Computed values

- initially bare Mo(110), then modified (added Br: 1.2 per nm²), recoil ejection of MoBr from the surface, kick along the outward normal to the group MoBr as a whole with ligands that it shared with its neighbours, which has 10 Mo-Mo and 2 Br-Mo bonds to the surface and whose Mo lies 2.09 Å below the highest atom, 0.84 nm² cell at 0 K, one trajectory after a recoil of 9.467 eV: r2SCAN molecular dynamics outward z-displacement of MoBr at time 172.03 fs 3.52 Å, outward z-displacement of MoBr at time 232.03 fs 4.03 Å, outward z-displacement of MoBr at time 316.03 fs 4.50 Å